We ran DFT (r2SCAN) on a Re(W) center in Al5W (space group P6_322) (25% Re) and found that its N(E) within ~0.4 eV of EF is 0.195 states/eV per atom. When Y8BTe4Se3 (space group R-3m) is calculated with DFT (r2SCAN), the N(E) within ~0.4 eV of EF is 0.344 states/eV per atom. We ran OFR2 on a Sr(La) center in In5CoLa (space group P4/mmm) (1 in 4) and found that its N(E) within ~0.4 eV of EF is 0.465 states/eV per atom. When an In(Zn) center in BiZn2Y5 (space group I4/mcm) (1 in 8) is calculated with BEEF-vdW, the N(E) within ~0.4 eV of EF is 1.002 states/eV per atom.